Q: What does PBEsol, with the gap widened to HSE06's give for half-Heusler ScNiSb (carriers: holes)?
A: The electronic part of the relative permittivity after widening the bandgap to that of HSE06 is 17.5 and the static dielectric constant ε0 with a scissor correction to the HSE06 gap is 21.5.

Q: What does DFT-r2SCAN give for rhombohedral NdCr(BO3)2 [R-3]?
A: The mean atomic volume is 10.8 Å^3/atom.